DFT results

formula & symmetry & theory & result \\
\hline
Sc4IrZn2Al & R-3m, #166 & DFT-r2SCAN & occupation n_3p per Al atom 2.9; band center ε_3p − E_F of occupied Al states -2.30 eV \\
LaMg2Al9 & R-3m, #166 & DFT-r2SCAN & occupation n_5d per La atom 2.5; band center ε_5d − E_F of occupied La states -2.23 eV; occupation n_4f per La atom 0.2; band center ε_4f − E_F of occupied La states -1.39 eV; occupation n_3p per Al atom 2.3; band center ε_3p − E_F of occupied Al states -3.74 eV \\
CsTa2(P3O10)(PO4)2 & P-1 & DFT-r2SCAN & occupation n_5p per Cs atom 6.0; barycentre of the filled part of the Cs 5p band referenced to the valence band edge E_v -4.89 eV; occupation n_5d per Ta atom 2.3; barycentre of the filled part of the Ta 5d band referenced to the valence band edge E_v -5.26 eV; occupation n_3p per P atom 1.1; barycentre of the filled part of the P 3p band referenced to the valence band edge E_v -5.61 eV \\
ordered CeIr2Ge0.5Si1.5 & P-4m2, #115 & DFT-r2SCAN & occupation n_4s per Ge atom 1.3; band center ε_4s − E_F of occupied Ge states -9.53 eV; occupation n_4p per Ge atom 2.7; band center ε_4p − E_F of occupied Ge states -4.02 eV; occupation n_3p per Si atom 2.7; band center ε_3p − E_F of occupied Si states -4.11 eV \\